Calculated properties

Within r2SCAN meta-GGA, Hf2ZrTiO8 (Cm) (-3% biaxial strain in the (010) plane) is found to have a longest Ti bond length in the first coordination shell of 2.043 Å and an ε_⊥ (normal to the (010) plane) of 2.147 %.